First-principles data

Y6ZnTe3S2 in C2/m, I substituting for Te (site 1 of 2), 1 in 9 by GGA-PBEsol -> substitution energy 0.7 eV
SnGe7Se7Te in Pm, #6, Ge_Se^0 defect (site 2 of 7), 32 atoms per supercell, pure elements as reference by OFR2 (remark: doubtful: it includes the strain energy of another functional's geometry) -> formation energy 2.1 eV